Simulation summary

SiFN(CH3)2 adsorbed on Si-terminated hexagonal MoSi2(10-11) by r²SCAN+rVV10//rev-vdW-DF2 (remark: the same calculation in rev-vdW-DF2 missed its lab check) → ΔE_f (references: CH₄(g), NH₃(g), SiH₄(g), HF(g), H₂(g)) -1.15 eV
D1a MoNi₄, r2SCAN-relaxed structure by r²SCAN + spin-orbit coupling → a-axis ρ₀λ figure of merit in the constant-mean-free-path approximation 12.3 ×10⁻¹⁶ Ω m², ρ₀λ product along c (constant mean free path approximation) 8.93 ×10⁻¹⁶ Ω m², product of bulk resistivity and electron mean free path ρ_0λ (constant λ, conductivity averaged over directions) 10.9 ×10⁻¹⁶ Ω m²
t-PbTiO₃ with V_Pb at the 180° DW on (110), epitaxially strained to SrTiO₃ (a and b fixed), charge state q = -2, defect at fractional coordinates (0, 0, 0) of the non-polar parent cell, one defect per 91 Å² of wall by LDA on r²SCAN+rVV10 geometries (remark: not checked against measurements; uncorrected for its images' field, which can attract the wall) → domain-wall binding energy of the defect (positive = bound) 0.111 eV, absolute energy difference between the two domains 0.000 eV
wurtzite gallium mononitride (P6₃mc, No. 186), point defect Ptᵢ, spin-polarized, total moment 1 μB at charge state +1 and 0 μB at charge state 0 by r2SCAN (remark: such values missed their lab check) → Franck–Condon shift d_FC in charge state +1, from the geometry of charge state 0 0.50 eV, HR factor, q = +1, starting at the q = 0 geometry 11, 1D effective phonon energy ħΩ, charge +1, +1/0 CCD 37 meV, Franck–Condon shift d_FC in charge state 0, from the geometry of charge state +1 0.53 eV, HR factor, q = 0, starting at the q = +1 geometry 11, 1D effective phonon energy ħΩ, charge 0, +1/0 CCD 40 meV
gas-phase dissociative electron attachment e⁻ + 4-MeC6H4NH2 → C6H6N⁻ (SMILES Nc1cc[c]cc1) + CH3, parent molecule: 4-methylaniline by PBE0-D3(BJ)//ωB97X-D3(BJ) (remark: not checked against measurements) → 0 K thermochemical threshold energy 3.55 eV
interstitial molecular O₂ in amorphous InGaZnO₄ quenched at 270 K/ps, Fermi energy at the conduction band edge, relative to gaseous O₂ by HISS (remark: a learned potential made the glass; not checked against measurements, and a related check on crystals missed; without dispersion) → σ(E_f) across void-adjacent sites for q = 0 0.37 eV, σ(E_f) across void-adjacent sites for q = -1 0.24 eV, σ(E_f) across void-adjacent sites for q = -2 0.45 eV
polar o-Hf₀.₅Zr₀.₅O₂ co-doped with cation-site Al (12.5%) and anion-site F (6.25%), σ = 0, Hf₁₄Zr₁₄Al₄O₆₀F₄ SQS (one configuration), monodomain, direction 1 = longest axis, direction 3 = +P defined from the fluorite structure by HSE06 (remark: not checked against measurements; a more distorted form of the stress-free polar phase is lower) → 33 component of the piezoelectric stress tensor e -2.22 C/m2, 31 component of the piezoelectric stress tensor e -3.56 C/m2, 32 component of the piezoelectric stress tensor e -1.89 C/m2, 15 component of the piezoelectric stress tensor e -0.71 C/m2, 24 component of the piezoelectric stress tensor e 0.44 C/m2
amorphous Si2N2O with 1.7 NH2, 3.4 OH and 3.4 NH per nm², etch step (*NH)2(*O)Si(OH) + HCl(g) → (*NH)2(*O)SiCl + H2O(g) (HCl replacing OH), at the Si that starts bonded to O at 1.62, O at 1.66, N at 1.70 and N at 1.73 Å, whose 1.62 Å bond breaks, 1.18 nm² cell by r²SCAN+rVV10 (remark: one patch of a glass that a learned potential made; one site of one small amorphous model; the surface is metastable, as it has a lower form; so low a frequency is only rough) → TS imag. freq. (lower limit) 150 cm-1
Pd on W's site in amorphous W2N, mean over sites by r2SCAN (remark: not checked against measurements; a learned potential made the glass; some hops end in hardly any well; sites were chosen for an easy hop of the host's atom) → vacancy exchange barrier with a neighboring W vacancy 0.98 eV, relative activation energy for vacancy hopping vs W (barrier difference less binding) -0.71 eV
gas-phase protolysis Ru(EtCp)(dmpd) + HCl → Ru(EtCp)Cl + Hdmpd, Hdmpd: 2,4-dimethyl-1,3-pentadiene, dmpd: 2,4-dimethylpentadienyl by PBE0-D3(BJ)//ωB97X-D3(BJ) (remark: the same calculation in ωB97M-V missed its lab check on activation energies) → relative enthalpy ΔH of the singlet TS in step 1 of 2 at 298 K (separated reactants as zero) 8.9 kJ mol⁻¹
H diffusion along the (11-22)[1-100] symmetric tilt grain boundary in hcp Ru by RPBE (remark: the same calculation in r2SCAN missed its lab check) → energy barrier for interstitial hydrogen migration parallel to [1-100] 0.59 eV, energy barrier for interstitial hydrogen migration parallel to [11-2-3] 0.44 eV
AgPt₅Si (P4/mmm, No. 123), r2SCAN-relaxed structure by r²SCAN + spin-orbit coupling → a-axis ρ₀λ figure of merit in the constant-mean-free-path approximation 10.4 ×10⁻¹⁶ Ω m², ρ₀λ product along c (constant mean free path approximation) 14.1 ×10⁻¹⁶ Ω m², product of bulk resistivity and electron mean free path ρ_0λ (constant λ, conductivity averaged over directions) 11.4 ×10⁻¹⁶ Ω m²
reaction C2H2* → 2 CH* on Mo/N-terminated β-Mo2N(001) by rev-vdW-DF2 (remark: not checked against measurements) → ΔE_r (each adsorbed species calculated separately) -1.09 eV
GeS₂ glass, reaction Ge-S + H2O → Ge-OH + H-S of one molecule with one Ge-S bond, attack on Ge bonded to 4 S, cleaving one typical 2.22 Å bond to S that bridges 2 Ge at 100° by PBE0-D3(BJ) on r²SCAN+rVV10 geometries (remark: the same calculation in r2SCAN+rVV10 missed its lab check on reaction energies; a learned potential made the glass) → energy of the product minus that of the free molecule plus the empty glass 0.63 eV
wurtzite AlN with Zn on 4.17% of the cation sites and Sn on 4.17% of the cation sites, stress-free, one quasi-random Al44Zn2Sn2N48 cell, single domain by r2SCAN (remark: the same calculation in r2SCAN+rVV10 missed its lab check) → d33 5.0 pm/V, d31 -2.1 pm/V, d15 -2.8 pm/V, clamped-film piezoelectric coefficient d33,f along c 3.86 pm/V
N3≡Ga• dangling bond near the SiO₂/GaN polar-face interfaces, 0.7 Å into the GaN from interface 1, the Ga face, (0001), of GaN against SiO2, total charge 0, reaction: Ga• + H2O → Ga-OH + H by RPBE + transition-state theory with a kT/h prefactor (remark: one path at one site in one model; the released atom ends up bonded, not free; may include a change elsewhere in the stack; not checked against measurements) → order of magnitude, log10(k/s⁻¹), of the forward rate with zero-point vibrational energy correction at 125 °C -4.0, order of magnitude, log10(k/s⁻¹), of the forward rate with zero-point vibrational energy correction at 400 °C 3.1
slab model of the orthorhombic Pca21 Hf₀.₅Zr₀.₅O₂ (111) surface (free-standing, 5 cation layers), polar axis along c, alternating Hf and Zr planes, 1 H₂O adsorbed per 45 Å² surface cell on each side by r²SCAN+rVV10 (remark: not checked against measurements; sensitive to the arrangement of H; the k-mesh can miss a band edge) → IE (positive polar face) 5.54 eV, ionisation energy at the polarisation's negative face 7.27 eV, electron affinity (EA) on the face with positive polarisation charge 2.27 eV, electron affinity of the negative polar surface 4.00 eV, calculated energy band gap (counting any surface states) 3.3 eV
interstitial oxygen in amorphous gallium zinc oxide (Ga:Zn = 5:1), where at net charge 0 the defect is a peroxide dumbbell, its two O ends bound to Ga at 1.93/1.95 Å and 2.02/2.04 Å respectively by HSE06 (remark: a learned potential made the glass; not checked against measurements, and a related check on crystals missed; the RPA puts such levels lower in energy; one site in one model; includes a lasting rearrangement of the glass) → (0/-2) charge transition level below the CBM 1.76 eV
the gas-phase ligand exchange RhH(CO)4 + SiH2Cl2 → RhCl(CO)4 + SiH3Cl by transition-state theory with Eckart tunneling on PBE0-D3(BJ)//ωB97X-D3(BJ) (remark: not checked against measurements; part of the path wasn't followed, so the barrier may be higher) → log10 rate constant (cm3 molecule-1 s-1, 100 °C, high-P limit) -34.7, log10 rate constant (cm3 molecule-1 s-1, 200 °C, high-P limit) -30.4, log10 rate constant (cm3 molecule-1 s-1, 300 °C, high-P limit) -27.6, log10 rate constant (cm3 molecule-1 s-1, 400 °C, high-P limit) -25.6
substitutional N_O in the O-enriched (+5.6 O/nm²) Mo(110)/m-HfO₂(010)/Mo(110) junction, distance to the outermost electrode plane 4.5 Å, interface 1, in HfO₂ (monoclinic), coordination 3 Hf, sheet density 9.4×10¹³ cm⁻² by LAK (remark: one site in one model; only its sign was checked against measurements) → shift in electron barrier height (positive if the EWF increases) 0.36 eV
two-atom system of uncharged Na and Xe in free space, lowest-energy electronic solution found, vs. two non-interacting atoms by scalar-relativistic r²SCAN (remark: not checked against measurements; the basis may hold a barely bound electron too tightly) → two-body interaction energy at 0.35 Å separation 2996.3 eV
cubic Y2O3 (Ia-3), Si on Y's site next to a vacancy of Y, charge -2, C1 symmetry, local vibrational mode: the highest of 4, mainly a stretch of O-Si by PBEsol at r²SCAN's lattice (remark: its lab check passed, but had no case like this) → harmonic vibrational wavenumber 841 cm-1
a shorted capacitor of tetragonal (P4mm) PbTiO3 (001) between TiN(001) electrodes, 17 cation planes thick, ending in TiO2, rock-salt TiN strained to fit the film, abrupt single-domain model, at the interface that the polarization points away from by r²SCAN+rVV10 (remark: not checked against measurements; the electrode is strained by up to 8.1%) → number of film-to-electrode Ti–Ti contacts, normalised by interface area 26.6 per nm², smallest d(Ti–Ti) between film and electrode 3.04 Å, average titanium–titanium contact distance between the film and the electrode 3.04 Å
amorphous In-Ga-Zn oxide (In:Ga:Zn = 1:1:2), In atom (bonded to 6 O; 3.41 Å from the defect) at interstitial H (charge -1; as a hydroxyl; nearest metals Zn at 2.3 Å, In at 2.5 Å, In at 2.8 Å, Zn at 2.8 Å and Ga at 3.1 Å) by r2SCAN (remark: such values missed their lab check, which had only other elements; a learned potential made the glass; it may ionize in a larger cell; metals trap two of the electrons, and in HSE06 such forms are almost never as stable as charge +1; includes a lasting rearrangement of the glass) → ¹¹⁵In C_Q 146 MHz, electric field gradient asymmetry parameter 0.63